Simulation summary

DFT (LDA) run on Ba2H2S (P-3m1, trigonal) finished: conduction-band effective mass = 0.65 m_e
LAK run on CsGeIO6 (P312, trigonal) finished: conduction-band effective mass = 0.55 m_e
hybrid DFT (HSE06) run on Ba3Lu2O6 (I4/mmm, tetragonal) finished: conduction-band effective mass = 1.12 m_e
hybrid DFT (HSE06) run on AlNaS2 (P-3m1, trigonal) finished: conduction-band effective mass = 0.45 m_e
DFT (LDA) run on ordered Ba0.5Sr1.5MgP2 (Cm, monoclinic) finished: conduction-band effective mass = 0.42 m_e
DFT (r2SCAN) run on ordered Ga0.8Al0.2Sb0.8As0.2 (Imm2, orthorhombic) (remark: doubtful) finished: conduction-band effective mass = 0.15 m_e
revTPSS run on Pb3S4Se2Sn3 (P1, triclinic) (remark: doubtful) finished: conduction-band effective mass = 0.24 m_e
r2SCAN+SOC run on AuCsMgS2 (Cmme, orthorhombic) finished: conduction-band effective mass = 0.44 m_e
DFT-PBEsol run on chalcopyrite N2SiZn finished: conduction-band effective mass = 0.35 m_e
HSE06+D3(BJ) run on Ca2CdI6 (C2/m, monoclinic) finished: conduction-band effective mass = 0.34 m_e
mBJ run on Cu3KSe2 (P-3m1, trigonal) finished: conduction-band effective mass = 0.53 m_e
DFT (LDA) run on CO3Sr (Imm2, orthorhombic) finished: conduction-band effective mass = 0.59 m_e
HISS run on Pb4SSe4Zn (Imm2, orthorhombic) finished: conduction-band effective mass = 0.23 m_e
hybrid DFT (HSE06) run on BiCa2O6Sc (R-3, rhombohedral) finished: conduction-band effective mass = 0.73 m_e
DFT-PBEsol run on MgO6SiY2 (I4/m, tetragonal) finished: conduction-band effective mass = 0.66 m_e
DFT-PBEsol run on F6InLa (Fm-3m, cubic) finished: conduction-band effective mass = 0.83 m_e